Crystal  Space group  Functional  Shortest Mg–X distance (X in the first shell) [Å]  Longest Mg bond length in the first coordination shell [Å]
MgSiO3  Cm  GGA-PBEsol  1.824  2.317
monoclinic MgCd2SeTe2  Cm  GGA-PBEsol  2.563  2.793
monoclinic MgV2O6  C2/m  GGA-PBEsol  2.025  2.185